Simulation summary

According to r²SCAN+U ΔSCF, scaled to measurement, LaMgBePN4 [P1, triclinic] has an estimated E_abs (Ce³⁺, lowest 4f→5d) of 2.17 eV.